Calculations on the (10-11) surface of Y4Ru2Ag (R-3m) (8.2 Å film) with DFT-PBEsol yield a DOS within ~0.2 eV of E_F of 0.919 states/eV per atom.

Calculations on a (101)-oriented GeIr3 surface (#140) (d_slab = 4.4 Å) with DFT-HSE06 yield a DOS within ~0.2 eV of E_F of 0.528 states/eV per atom.

Calculations on a (110)-oriented AlNiRh2 surface (#225) (d_slab = 6.2 Å) with DFT (LDA) yield a DOS within ~0.2 eV of E_F of 1.413 states/eV per atom, a spin polarization near E_F of -10.88 % and a largest single-site spin moment (m_max) of 0.479 Bohr magnetons.

With DFT-PBEsol, we obtain for the (010) surface of Rh6NiAl5 (Cmmm) (12.6 Å film) a DOS within ~0.2 eV of E_F of 0.706 states/eV per atom, a spin polarization near E_F of -30.77 % and a largest single-site spin moment (m_max) of 0.641 Bohr magnetons.

Calculations on a (110)-oriented AgCa5Pd4 surface (#123) (d_slab = 9.9 Å) with DFT-PBEsol yield a DOS within ~0.2 eV of E_F of 0.363 states/eV per atom.

With r2SCAN+D3(BJ), we obtain for CuMg3Sc4 (#123) a DOS within ~0.2 eV of E_F of 0.912 states/eV per atom.

With DFT-PBEsol, we obtain for the (001) surface of NiCr2S4 (C2/m) (15.4 Å film) a DOS within ~0.2 eV of E_F of 0.579 states/eV per atom, a spin polarization near E_F of 13.59 % and a largest single-site spin moment (m_max) of 2.329 Bohr magnetons.

Calculations on a (110)-oriented CuGaNiRh surface (#216) (d_slab = 6.1 Å) with DFT-HSE06 yield a DOS within ~0.2 eV of E_F of 0.442 states/eV per atom.

With HSEsol, we obtain for a film, in (110) orientation, of HfPd2Sn (thickness ≈ 9 Å) a DOS within ~0.2 eV of E_F of 0.412 states/eV per atom.

With DFT-HSE06, we obtain for a (11-20)-oriented ordered YTe0.5Se0.5 surface (#194) (d_slab = 4.1 Å) a DOS within ~0.2 eV of E_F of 0.582 states/eV per atom.

Calculations on a (101)-oriented MnNb5 surface (#123) (d_slab = 9.1 Å) with DFT-HSE06 yield a DOS within ~0.2 eV of E_F of 0.737 states/eV per atom.

Calculations on Ga2NiRh3 (#164) with DFT-r2SCAN yield a DOS within ~0.2 eV of E_F of 0.491 states/eV per atom, a spin polarization near E_F of -61.04 % and a largest single-site spin moment (m_max) of 1.043 Bohr magnetons.